First-principles data

At the HISS level, the (11-20) surface of lanthanum ferrite (LaFeO<sub>3</sub>) [R-3c] (10.9 Å film) shows a magnetic moment of 0.80 μ_B/atom.